compound	symmetry	method	optical index n	linear birefringence
orthorhombic Lu(BF4)F2	Pbca, #61	r2SCAN, of the electrons alone, at long wavelengths	1.416	0.028